First-principles data

Substitutional In on the C site in hexagonal AlTi2C in P6_3/mmc was studied in RPBE on r2SCAN geometries (remark: not checked against measurements), where its defect formation energy of dissolved In, carbon chemical potential from diamond, In from its bulk equals 7.72 eV.

Substitutional Li on the Mo site in cubic AlMo3 in Pm-3n (element-rich limits at μ_i = μ_i(pure element) or where a vacancy formation energy reaches zero, other compounds neglected) was studied in RPBE on r2SCAN geometries (remark: not checked against measurements), where its dissolution energy of Li from bulk Li (Mo-rich) equals 1.69 eV and its dissolution energy of Li from bulk Li (Al-rich) equals 1.38 eV.

Within RPBE on r2SCAN geometries, K on Al's site in TiAl3 in I4/mmm (the lowest of the inequivalent sites) (remark: not checked against measurements) is found to have a dissolution energy of K with elemental bulk K and Al as reference states of 4.89 eV.

amorphous Zr2Al2O7 with one added Zn atom (total charge +1, E_F halfway between the band edges, sample mean over cells with the metal at each cell's lowest-energy site) was studied in PBEsol on r2SCAN geometries (remark: not checked against measurements; a learned potential made the glass; charge or spin leaves the guest in some cells), where its solution energy relative to bulk Zn equals 1.13 eV and its solution energy relative to an isolated Zn atom equals -0.45 eV.

an extra Ni atom in amorphous Zr2Al2O7 (charge -1, Fermi level at mid-gap, mean over cells' lowest sites) was studied in HSE06 on r2SCAN geometries (remark: not checked against measurements; a learned potential made the glass; charge or spin leaves the guest in some cells), where its solution energy relative to an isolated Ni atom equals 0.28 eV.

B trapped at a vacancy of Sc in ScAl in Pm-3m (B next to 4 Al and 3 Sc, including the vacancy's formation, B taken from α-rhombohedral B, removed Sc referred to the pure element) was studied in PBEsol on rescaled r2SCAN geometries (remark: not checked against measurements; a site further from the vacancy may bind it more), where its solution energy without ZPE correction equals 2.64 eV.

Within HSE06 on r2SCAN geometries, Zr dissolved interstitially in a-SiCN:H with 39% H (charge state 0, averaged over the lowest-energy site in each cell) (remark: not checked against measurements; the glass is a bond-switching model) is found to have a solution energy relative to an isolated Zr atom of -5.43 eV.

Within optB86b-vdW on r2SCAN geometries, substitutional Ge on the Ni site in trigonal Al3Ni2 in P-3m1 (remark: not checked against measurements) is found to have a dissolution energy of Ge with elemental bulk Ge and Ni as reference states of 2.04 eV.

an extra Ge atom in organosilicate glass (SiCOH) with CH2 as a quarter of its bridges (charge 0, mean over cells' lowest sites) was studied in HSE06 on r2SCAN geometries (remark: not checked against measurements; the glass is a bond-switching model), where its solution energy relative to an isolated Ge atom equals -1.55 eV.

Within r2SCAN meta-GGA, a Cr interstitial in hexagonal zirconium boride in P6/mmm (remark: not checked against measurements; may not be converged with the cell's size; it pushes an atom of B off its site) is found to have a solution energy of Cr relative to bulk Cr of 9.31 eV.

Substitutional Y on the Hf site in cubic hafnium(III) nitride in Fm-3m (element-rich limits at μ_i = μ_i(pure element) or where a vacancy formation energy reaches zero, other compounds neglected) was studied in r2SCAN meta-GGA (remark: not checked against measurements), where its dissolution energy of Y from bulk Y (Hf-rich) equals -0.56 eV and its dissolution energy of Y from bulk Y (N-rich) equals -1.45 eV.

Substitutional Rh on the Os site in cubic AlOs in Pm-3m (element-rich limits at μ_i = μ_i(pure element) or where a vacancy formation energy reaches zero, other compounds neglected) was studied in RPBE on r2SCAN geometries (remark: not checked against measurements), where its dissolution energy of Rh from bulk Rh (Os-rich) equals -1.38 eV and its dissolution energy of Rh from bulk Rh (Al-rich) equals -2.11 eV.

Within optB86b-vdW on r2SCAN geometries, substitutional Ir on the Mo site in orthorhombic molybdenum hemicarbide in Pbcn (remark: not checked against measurements) is found to have a dissolution energy of Ir with elemental bulk Ir and Mo as reference states of 1.22 eV.

Ar trapped at a vacancy of Si in Mo3Si in Pm-3n (Ar next to 12 Mo, including the vacancy's formation, Ar taken from Ar gas, removed Si referred to the pure element) was studied in RPBE on rescaled r2SCAN geometries (remark: not checked against measurements), where its solution energy without ZPE correction equals 10.69 eV and its solution energy E_sol with r²SCAN ZPE equals 10.71 eV.

Within RPBE on r2SCAN geometries, substitutional La on the Zr site in cubic zirconium(III) nitride in Fm-3m (remark: not checked against measurements) is found to have a dissolution energy of La with elemental bulk La and Zr as reference states of 1.91 eV.

an extra Rh atom in amorphous Ta3N5 (charge +3, Fermi level at mid-gap, mean over cells' lowest sites) was studied in r2SCAN+rVV10 on r2SCAN geometries (remark: not checked against measurements; a learned potential made the glass), where its solution energy relative to bulk Rh equals -0.55 eV and its solution energy relative to an isolated Rh atom equals -6.34 eV.